Calculated properties

compound & space group & case & functional & remark & result \\
\hline
thermal TiSi$_2$ ALD with Ti(C$_6$H$_6$)$_2$ in the first half-cycle and Si$_2$H$_6$ in the second, on the Si termination of C49-TiSi$_2$(021) (a < c < b) & - & doses: 10 Pa for 2 s then 100 Pa for 10 s, with 5 s purges & a mean-field microkinetic model on optB88-vdW//rev-vdW-DF2 (worse than guessing on published processes) & this model missed its lab check; growth from the precursor alone may be false; the model has no sink for the precursor's carbon, so any that stays limits growth; no growth of TiSi2, with solid C favoured; that may be false, as this functional puts deposition too far uphill; not yet steady & net Si GPC at 400 °C 0.024 atoms/nm²; net Ti GPC at 400 °C 0.012 atoms/nm² \\
model structure 2 for the GeO$_2$-on-Ge(001) system & - & O atom (bonded to 2 Ge at 1.75 to 1.76 Å with an angle of 121°; 2.1 Å from the defect's centre; 0.7 Å into the amorphous GeO2 from the interface) at a Ge dangling bond (backed by two O and one Ge) with added F (charge 0; 1.7 Å into the amorphous GeO2 from the interface) in a stack & PBEsol ΔSCF on HSE06 geometries & atoms' shifts narrowly missed their lab check; one small model of the interface & O 1s binding energy shift relative to the average inside the defect-free amorphous GeO$_2$ -0.89 eV; initial-state contribution to the O 1s core-level shift relative to the mean line position inside defect-free amorphous GeO$_2$ -0.12 eV; O 1s binding energy shift arising from final-state effects, relative to the average line inside the amorphous GeO$_2$ in the absence of the defect -0.77 eV \\
amorphous In-Ga-Zn oxide (In:Ga:Zn = 1:2:1) & - & O atom (bonded to 1 In, 1 Ga and 1 Zn at 1.82 to 2.09 Å), defect-free, quenched sample 6 & r2SCAN & such values missed their lab check; a learned potential made the glass & nuclear quadrupole coupling constant C_Q of ¹⁷O 4.87 MHz; EFG asymmetry parameter η 0.44 \\
($\bar{1}$11) face of β-ZrF$_4$ & - & ligand transfer F* + B(CH3)3 → CH3* + BF(CH3)2, which hands CH3 to a top Zr atom (originally bonded to 6 F), 1.80 nm² cell & RPBE//r2SCAN+rVV10 & not checked against measurements & reactant adsorption energy before reaction (negative means binding) 0.27 eV; reaction energy from the separated reactants to the separated products 0.96 eV; reaction energy with products still adsorbed, relative to the separated reactants 1.34 eV; product desorption energy -0.38 eV \\
amorphous Ta$_2$O$_5$ surface with OH at an areal density of 4.7 nm⁻² & - & Ti atom (in C9H21O3Ti; bonded to 3 O, and to 3 O of the surface) of the adsorbed product of the step O-H* + Ti(OiPr)4 → O-Ti(OiPr)3* + iPrOH, coverage 0.79 per nm² & PBEsol ΔSCF on r2SCAN+rVV10 geometries & not checked against measurements; one small patch, and a learned potential made the glass; the surface is metastable, as it has a lower form; the product may have lower forms; less sure for a transition metal in a compound & core-level Ti 2p3/2 binding-energy shift (relative to Ti bonded to 4 O in gaseous Ti(OiPr)4) 0.01 eV \\
surface reaction MoO$_2$_ads → MoO_ads + O_ads on Mo(110) with 7.1 × 10¹⁴ cm⁻² of preadsorbed C & - & 1.12 nm² cell & r2SCAN+rVV10//rev-vdW-DF2 & this method puts whole depositions too far uphill; the surface itself rearranges; the layer rearranges into a higher form than its reference, and a lower one may exist; the layer rearranges into a lower form than its reference; the layer has a lower arrangement that the search missed; the search may have missed a lower arrangement of the layer; may include a further rebuilding of the surface & reaction energy with each species adsorbed separately -0.81 eV \\
interstitial O in amorphous InGaZnO4 of low density (5.53 g/cm³) & - & at a site where it rests at charge 0 as a peroxide ion, with O bonded to Zn at 2.00 Å, Ga at 2.05 Å, In at 2.38 Å, and O bonded to Zn at 1.97 Å, Zn at 2.11 Å, Fermi level at the conduction band minimum, against ½O2 & HISS & a learned potential made the glass; not checked against measurements, and a related check on crystals missed; a single hole may be bound too weakly; one site in one model; includes a lasting rearrangement of the glass & formation energy of the defect in the -1 charge state -0.40 eV \\
β-Si$_3$N$_4$(0001) terminated with 6.0 NH$_2$ and 6.0 NH groups per nm² & - & reaction N-H* + BMe3 → N-BMe2* + CH4 (first ligand exchange), 1.50 nm² cell & RPBE//r2SCAN+rVV10 & r2SCAN+rVV10 missed its lab check on barriers & energy barrier relative to the adsorbed reactants 1.44 eV; transition-state energy relative to the separated reactants 1.58 eV; back-reaction barrier from the surface-bound products 2.42 eV; overall activation energy (maximum energy increase from any state to any later state, including desorption) 1.58 eV \\
polar orthorhombic (Pca21) Hf$_{0.5}$Zr$_{0.5}$O$_2$ with Gd on 12.5% of the cation sites and compensating vacancies on 3.12% of the O sites & - & clamped to the polar phase's (001) plane at -2% biaxial strain, in its own lowest orientation, one quasi-random Hf14Zr14Gd4O62 cell & r2SCAN+rVV10 & not checked against measurements & total energy relative to the ferroelectric orthorhombic (Pca2_1) film -24.4 meV per formula unit \\
bare Co(0001) & - & ordered monolayer of the carboxylic acid C13H23F3O2 (R-COOH → RCOO* + ½ H2, R = 12,12,12-trifluorododecyl), 4.76 molecules per nm², 1 per cell & r2SCAN+rVV10 on rev-vdW-DF2 geometries & not checked against measurements; uncertain by about 0.2 μB & Δμ$_{spin}$ of the ferromagnetic slab (coated − uncoated) 0.2 μB per molecule \\
gaseous Pt(OH)(dmap) & - & name: (1-dimethylamino-2-propoxo)(hydroxo)platinum & binary-encounter-Bethe (BEB) theory on G0W0 levels//ωB97X-D3(BJ) & not checked against measurements & ionization rate constant K$_{iz}$ for Maxwellian electrons at T$_e$ = 2 eV 1.2e-15 m³/s; ionization rate constant K$_{iz}$ for Maxwellian electrons at T$_e$ = 3 eV 7.9e-15 m³/s; ionization rate constant K$_{iz}$ for Maxwellian electrons at T$_e$ = 5 eV 4.4e-14 m³/s; ionization rate constant K$_{iz}$ for Maxwellian electrons at T$_e$ = 10 eV 2.1e-13 m³/s \\
amorphous In-Ga-Zn oxide (In:Ga:Zn = 5:1:6) & - & O atom (bonded to 1 Ga and 2 Zn; 3.63 Å from the defect) at interstitial H (charge -1; as a hydroxyl; nearest metals Zn at 2.4 Å, Zn at 2.4 Å, In at 2.6 Å, In at 2.7 Å and Ga at 3.1 Å) & HSE06 on r2SCAN geometries & such values missed their lab check; a learned potential made the glass; it may ionize in a larger cell; metals trap two of the electrons, and in HSE06 such forms are almost never as stable as charge +1 & nuclear quadrupole coupling constant C_Q of ¹⁷O 4.50 MHz \\
amorphous InGaO_x (In/Ga = 3/1) & - & O atom (of a hydroxyl; neighbours Ga at 2.11 Å (which has 6 O), In at 2.27 Å (6 O), In at 2.57 Å (6 O); H at 0.974 Å; 0.97 Å from the defect) at interstitial H (charge +1; as a hydroxyl; nearest metals Ga at 2.4 Å, In at 2.6 Å, In at 2.7 Å, In at 2.8 Å and In at 3.1 Å), 1 eV broadening, energy scale calibrated to ZnO's measured peak & r2SCAN with half a core hole & such values missed their lab check; a learned potential made the glass & O K-edge onset energy (σ = 0.25 Mb) 533.45 eV; center of gravity of the O K-edge absorption from 528 to 548 eV 540.08 eV; energy position of peak 1 of 3 in the O K-edge X-ray absorption near-edge structure 536.8 eV; position of the 2nd of 3 oxygen K-edge absorption peaks 541.5 eV; photon energy at the 3rd of 3 O K-edge absorption maxima 544.7 eV \\
gaseous MnCp(CO)(NH3) & - & name: ammine(carbonyl)(cyclopentadienyl)manganese & B2GP-PLYP-D3(BJ)//ωB97X-D3(BJ) & the singlet is spin-contaminated, so the true gap is probably about twice this; a ground state's spin is unsure; spin-contaminated & relative electronic energy of the singlet (triplet = 0) -0.38 eV \\
θ-Al2O3 & C2/m & N on O's site next to N on O's site, charge +1, spin 1/2, on the O site with 3 Al at a mean 1.79 Å and the O site with 3 Al at a mean 1.79 Å, about C2h symmetry, nucleus: O with 3 Al at 1.75 to 1.89 Å, 2.98 Å from the atom with the most spin, mean of 4 alike & HSE06 & this charge is never the stable one & ¹⁷O HFC principal value A$_{ii}$ (lowest in magnitude) -1.83 MHz; principal component of A(¹⁷O) with the second-largest magnitude -1.86 MHz; ¹⁷O A-tensor eigenvalue of largest magnitude -7.86 MHz; A$_{iso}$^core(¹⁷O) 1.37 MHz \\
CuAl$_2$ & I4/mcm, tetragonal & C16 structure, in shear on (110) along [1-11], other stresses relaxed & RPBE & not checked against measurements & engineering shear strain γ$_m$ corresponding to the stress maximum 18.6 % \\